First-principles data

According to r2SCAN meta-GGA, Ti4AlGaO2 [P-3m1] (2 + 2 superlattice) has a density of states within about 0.4 eV of the Fermi energy of 0.587 states/eV per atom.

At the vdW-DF-C09 level, Hf4Pd [I4/mmm] shows a density of states within about 0.4 eV of the Fermi energy of 1.019 states/eV per atom.

According to MS2, As₂BiLa₂Pd₂Rh₂Sb [#99] (1 + 1 superlattice) has a density of states within about 0.4 eV of the Fermi energy of 0.419 states/eV per atom.

According to r2SCAN+rVV10, FePtAuCu [I-4m2] has a density of states within about 0.4 eV of the Fermi energy of 0.585 states/eV per atom, a spin polarization around the Fermi energy of -62.83 % and a largest atomic spin magnetic moment of 3.393 Bohr magnetons.

At the DFT (PBEsol) level, Lu [P63/mmc] shows a density of states within about 0.4 eV of the Fermi energy of 1.466 states/eV per atom.

At the DFT (PBEsol) level, BaNiPdGa [P21/m] (2 + 2 superlattice) shows a density of states within about 0.4 eV of the Fermi energy of 0.560 states/eV per atom.

At the DFT-LDA level, B2 AlIr shows a density of states within about 0.4 eV of the Fermi energy of 0.358 states/eV per atom.

According to r2SCAN+rVV10, Ag3Al [Pmmn] has a density of states within about 0.4 eV of the Fermi energy of 0.291 states/eV per atom.

At the r2SCAN meta-GGA level, C15 NbCr2 [Fd-3m] shows a density of states within about 0.4 eV of the Fermi energy of 1.033 states/eV per atom.

At the SCAN level, AgPdY₂ [#225] shows a density of states within about 0.4 eV of the Fermi energy of 0.627 states/eV per atom.

According to DFT-LDA, AgTi₂Zr₂ [#65] (1 + 1 superlattice) has a density of states within about 0.4 eV of the Fermi energy of 1.177 states/eV per atom.

According to DFT (PBEsol), AlNb₂W [#123] has a density of states within about 0.4 eV of the Fermi energy of 0.735 states/eV per atom.

At the DFT (PBEsol) level, NbCu2Al [P4/mmm] shows a density of states within about 0.4 eV of the Fermi energy of 0.526 states/eV per atom.

According to r2SCAN+D3(BJ), ZrI2Cl [Ama2] (remark: doubtful: the cell's symmetry or starting geometry may have kept it from a lower structure) has a density of states within about 0.4 eV of the Fermi energy of 0.505 states/eV per atom.

At the MVS level, AgTi₄ [#139] shows a density of states within about 0.4 eV of the Fermi energy of 1.031 states/eV per atom.

According to r2SCAN+SOC, L10 titanium aluminide has a density of states within about 0.4 eV of the Fermi energy of 0.813 states/eV per atom.

At the HSE06 hybrid DFT level, AuB₄Mg [#191] (1 + 1 superlattice) shows a density of states within about 0.4 eV of the Fermi energy of 0.195 states/eV per atom.

According to r2SCAN meta-GGA, Zr2TaVN2 [P4mm] has a density of states within about 0.4 eV of the Fermi energy of 0.433 states/eV per atom.

At the HSEsol level, Hf₄SnZn [#129] (2 + 2 superlattice) shows a density of states within about 0.4 eV of the Fermi energy of 0.472 states/eV per atom.

At the r2SCAN meta-GGA level, Pd3Al [Pm-3m] shows a density of states within about 0.4 eV of the Fermi energy of 0.682 states/eV per atom.

At the LAK level, ordered Ti₃Ta₀.₅Nb₀.₅ [#25] (1 + 1 superlattice) shows a density of states within about 0.4 eV of the Fermi energy of 1.135 states/eV per atom.

At the r2SCAN meta-GGA level, Cu₂MgSr [#123] shows a density of states within about 0.4 eV of the Fermi energy of 0.430 states/eV per atom.

According to HSE06 hybrid DFT, CrHfN2 [I41/amd] has a density of states within about 0.4 eV of the Fermi energy of 0.201 states/eV per atom, a spin polarization around the Fermi energy of 5.44 % and a largest atomic spin magnetic moment of 2.807 Bohr magnetons.

At the r2SCAN-L level, Ga₂Ni₃Ta [#123] shows a density of states within about 0.4 eV of the Fermi energy of 0.687 states/eV per atom.

According to DFT-LDA, CHfSZr [#187] has a density of states within about 0.4 eV of the Fermi energy of 0.226 states/eV per atom.

According to DFT-LDA, Al₂CuRu [#123] (3 + 3 superlattice) has a density of states within about 0.4 eV of the Fermi energy of 0.435 states/eV per atom.

At the MS-PBEl level, MnP₄Ru [#10] shows a density of states within about 0.4 eV of the Fermi energy of 0.265 states/eV per atom, a spin polarization around the Fermi energy of -89.38 % and a largest atomic spin magnetic moment of 1.133 Bohr magnetons.

According to WC, CdN₂Y₆Zn [#51] (2 + 2 superlattice) has a density of states within about 0.4 eV of the Fermi energy of 0.923 states/eV per atom.

According to DFT (PBEsol), C₂Cr₂MoTa [#6] has a density of states within about 0.4 eV of the Fermi energy of 0.738 states/eV per atom.

At the DFT (PBEsol) level, Fe₃NiPd₂Pt₂ [#129] (2 + 2 superlattice) shows a density of states within about 0.4 eV of the Fermi energy of 0.880 states/eV per atom, a spin polarization around the Fermi energy of -47.21 %, a largest atomic spin magnetic moment of 3.072 Bohr magnetons, a MAE per atom (> 0 for easy axis) of 0.517 meV/atom, a uniaxial magnetocrystalline anisotropy constant Ku (positive for easy axis) of 6.289 MJ/m³ and an orbital moment of the most magnetic element of 0.073 Bohr magnetons.

According to r2SCAN meta-GGA, MgHfZrIn [Pmma] (1 + 1 superlattice) has a density of states within about 0.4 eV of the Fermi energy of 0.779 states/eV per atom.

At the DFT-LDA level, FeCo3Ga2 [Cmmm] shows a density of states within about 0.4 eV of the Fermi energy of 0.744 states/eV per atom, a spin polarization around the Fermi energy of -19.07 % and a largest atomic spin magnetic moment of 2.678 Bohr magnetons.